According to r²SCAN+rVV10, SnHgAg2Se3S [Cm] has a stiffness coefficient c44 of 13.5 GPa, a stiffness coefficient c55 of 18.1 GPa, a stiffness coefficient c66 of 5.6 GPa, a stiffness coefficient c15 of 0.5 GPa, a stiffness coefficient c25 of 2.1 GPa and a stiffness coefficient c35 of 1.3 GPa.

At the r²SCAN level, Mg8Ni2Pt [C2/m] shows a volume-normalized absorption cross section of a small nanosphere in water (400–700 nm) of 15 μm²/μm³ and a volume-normalized absorption cross section of a small nanosphere in water (700–1350 nm) of 4.3 μm²/μm³.